DFT results

formula & space group & case & functional & remark & cell spin magnetic moment [μB] & max. atomic spin moment m$_{s}$ [μB] \\
\hline
Pb3O4 & Pbam & Tl substituting for Pb (site 1 of 2), 16.7% Tl & BLYP & doubtful & 0.102 & 0.011 \\